DFT results

| formula | space group | theory | remark | result | experiment |
|---|---|---|---|---|---|
| CsCaPO4 | R3 | r2SCAN+U, scaled to measurement | - | r2SCAN+U-derived photon energy of Mn(II) emission 2.55 eV | - |
| CAN-structured SiGeO4 incorporating 12 μ-CF2 groups | - | Our DFT code (PBE-D3) | - | static dielectric constant 3.91; binding energy of H2O 28.1 kJ/mol; calculated density 2.56 g/cm³ | - |
| Si: silicon with 4 C added, structure aa2eb8 | - | Our DFT code (PBEsol) | - | energy relative to the initial configuration 0.58 eV | - |
| INTh(0001) surface | R-3m, rhombohedral | HSE06, with the vacuum from r2SCAN+rVV10 | - | ionisation energy calculated with HSE06 6.53 eV; electron affinity χ calculated with HSE06 3.76 eV | - |
| CSn2Zr2 | P-3m1, trigonal | DFT (r2SCAN) | - | mean atomic volume 20.2 A^3/atom | - |
| F6NiZn | P4_2nm, tetragonal | r2SCAN+rVV10 | - | mean atomic volume 11.2 A^3/atom | - |
| WS2 with 10^19.5 niobium dopant atoms per cubic centimetre, synthesized at 1100 °C with the anion share set to 0.85 | - | Our DFT code (r2SCAN) | in holes, at the solubility limit | log10 of the doping limit in cm⁻³ 20.87 | - |
| BiCuS2 | Pnma, orthorhombic | DFT (r2SCAN) | - | heat of formation -0.36 eV per atom | formation enthalpy -138.2 kJ/mol (298 K, EMF) |
| 4H-SiC, doped with 10^18.9 cm⁻³ Al, grown at 1800 °C with anion share 0.8 | - | Our DFT code (r2SCAN) | - | log10 hole carrier concentration (cm-3) 18.16; log₁₀(compensating charge density/cm⁻³) 12.75; supersaturation (μ − μ_sat) -1.07 eV | - |
| InLiO3Zn | Imm2, orthorhombic | hybrid DFT (HSE06) | - | theoretical minimum direct energy gap 3.56 eV | - |
| ordered Cs0.25K0.75F | Pm-3m, cubic | DFT (r2SCAN) | - | calculated density 3.15 g/cm³; E_coh 3.70 eV per atom | - |
| Mg incorporated into GaN | - | VASP (PBE+U) | - | E_b (hole capture) 0.00304 eV; log10(c_p) -4.39 cm³/s | - |
| rock-salt YBi | Fm-3m | r2SCAN+rVV10 | - | net magnetic moment μ 0.00 Bohr magnetons per atom | - |
| IrLiP | P4/nmm, tetragonal | r2SCAN+rVV10 | - | net magnetic moment μ 0.00 Bohr magnetons per atom | - |
| LuNaO2 | R-3m, rhombohedral | DFT (r2SCAN) | - | heat of formation -3.02 eV per atom | - |
| InP (Cd knock-on, strain +1.5%) | - | PBEsol with the dimer method | - | barrier height for the return path 0.306 eV | - |